We ran r²SCAN on NbAs (Cmcm) and found that its Bader volume averaged over Nb sites is 14.8 Å^3 and its Bader volume averaged over As sites is 19.6 Å^3. We ran r²SCAN on YMg5Pt (Cmcm) and found that its Bader volume averaged over Y sites is 18.4 Å^3, its Bader volume averaged over Mg sites is 17.2 Å^3 and its Bader volume averaged over Pt sites is 49.3 Å^3. We ran r²SCAN on Ba2Au6GaSi (Fm-3m) and found that its Bader volume averaged over Ba sites is 26.4 Å^3, its Bader volume averaged over Au sites is 28.6 Å^3, its Bader volume averaged over Ga sites is 12.8 Å^3 and its Bader volume averaged over Si sites is 10.2 Å^3. We ran r²SCAN on Ni21Sb2P6 (Fm-3m) and found that its Bader volume averaged over Ni sites is 10.7 Å^3, its Bader volume averaged over Sb sites is 18.4 Å^3 and its Bader volume averaged over P sites is 12.0 Å^3.